{"compound": "delta-TiH2", "space_group": "Fm-3m", "system": "(111) surface plane, film 12.8 angstroms in thickness", "method": "DFT (r2SCAN)", "density of states within about 0.2 eV of the Fermi level [states/eV per atom]": 0.650}